- orthorhombic SiO2(1 0 0) surface in Pna21, 10.2-Å-thick slab: PBE+D4 VBM depth below vacuum 7.0 eV [lab value: SiO2 (amorphous): ionisation energy = 9.4 eV]